Computed values

Compound, Space group, Method, Remark, Purely electronic Pockels coefficient r42 [pm/V], Purely electronic Pockels coefficient r51 [pm/V], Purely electronic Pockels coefficient r13 [pm/V], Purely electronic Pockels coefficient r23 [pm/V], Purely electronic Pockels coefficient r33 [pm/V]
Li3PS4, Pmn21, r²SCAN, signs depend on the cell's orientation, -1.14, -0.97, -0.99, -1.17, 1.52